Computed values

r2SCAN+rVV10 gives SiH4 adsorbed on monolayer MoS2 (freestanding) (associative (non-dissociative) adsorption at 0.72 nm⁻²) a deformation energy of the surface of 0.00 eV, a deformation energy of the adsorbate of 0.00 eV, an interaction energy of the deformed adsorbate and surface of -0.18 eV, a nonlocal dispersion term of the adsorption energy of -0.13 eV, a zero-point energy change on adsorption of 0.03 eV and a highest harmonic wavenumber of the adsorbate of 2231 cm-1.